Formula; Symmetry; System; Theory; Remark; Result
rutile SnO2; P42/mnm; Ca on Sn's site, net spin 3 μB at charge +1 and 2 μB at charge 0; HSE; the spin is unsure; "E(0/+) - E_VBM 0.30 eV; E_CBM - E(0/+) 2.56 eV"
cleavage of the NbFCl3–Cl bond in gas-phase NbFCl4; -; -; CCSD(T)//ωB97X-D3(BJ); "not checked against measurements; some of this molecule's thresholds have a large triples correction"; bond dissociation energy (BDE) at 0 K 3.07 eV
intact Si-O bond near the HfO2/SiO2/Si(110) interface; -; 1.0 Å into the amorphous SiO2 from interface 1, the upper (110) face of Si against SiO2, total charge 0, reaction: among the atoms of Si-O + H2O, a step that breaks O-H and forms O-H, O-Hf and Si-O; r²SCAN+rVV10; "one path at one site in one model; a more direct path may be much lower; may include a change elsewhere in the stack; not checked against measurements"; transition-state energy, E_TS, with the bare neutral site and H2O in the gas phase as the energy zero 0.65 eV
NH2-functionalized Si(100)-(2×1) with one NH2/H pair on each dimer, identically oriented throughout the row; -; reaction N-H* + AlCl3 → N-AlCl2* + HCl (first ligand exchange), calculated in a cell of 1.18 square nanometers; r²SCAN+rVV10; its k-points omit Γ, so the gap may be too wide; "calculated HOMO–LUMO gap of the thin slab before reaction (including surface states) 1.52 eV; calculated gap between the highest occupied and lowest unoccupied levels of the reacted thin slab (surface states included, any gaseous product removed) 1.53 eV"